First-principles data

HSE06+D3 predicts that a sheet of AlB3N2P2 (Cm) (2 layers) has a computed lowest direct bandgap of 3.107 eV. GGA-PBEsol predicts that a La_Y center in Y₂PdGa₇ (#21) (substituted fraction x = 1/6) (remark: doubtful: it relaxed to a cell whose proportions differ from the given one's by over 8%) has a D(E) averaged from about 0.4 eV below to about 0.4 eV above E_F of 0.321 states/eV per atom. HSE06 predicts that BaGeAs2O8 (C2/m) has a lattice constant a of 8.183 Å, a length of lattice vector b of 5.316 Å and a unit cell dimension c of 7.840 Å. r²SCAN gives the (010) facet of Sr₄GaBi (#15) (film thickness 14.7 Å) a D(E) averaged from about 0.2 eV below to about 0.2 eV above E_F of 0.553 states/eV per atom. HSE06 gives Ga₂AlPAs₂ (#44) a lattice constant a of 3.963 Å, a length of lattice vector b of 11.89 Å, a unit cell dimension c of 5.601 Å, a density of 4.369 g/cc, a mean nearest-neighbour distance of 2.400 Å and a min. internuclear distance of 2.373 Å. GGA-PBEsol gives the (100) facet of Co₆Pd (#139) (film thickness 3.8 Å) a computed electronic band gap of 0.0 eV. r²SCAN gives the (110) facet of Ba₂Ir₃O₈ (#12) (film thickness 16.7 Å) a work function φ of 3.5 eV. rVV10 predicts that InGa₅TeSe₅ (#8) (remark: without LO-TO splitting) has a maximum zone-center phonon frequency (no LO-TO splitting) of 275 1/cm. PET-OMat-S (machine-learned potential) predicts that the (110) facet of Fe₂Co₃Pt₅ (#123) (film thickness 3.8 Å) has a γ_surf of 2.1 J m⁻². LDA predicts that a Sᵢ⁰ center in Y₃AsS₂ (#71) (supercell of 30 atoms) has a D(E) averaged from about 0.4 eV below to about 0.4 eV above E_F of 0.326 states/eV per atom. r²SCAN predicts that the (100) facet of NbPd₄ (#87) (film thickness 9.4 Å) has a work function φ of 4.4 eV. LDA predicts that the (11-20) surface of InAl2NAs2 (P3m1) (5.8 Å film) has a computed electronic band gap of 0.6 eV.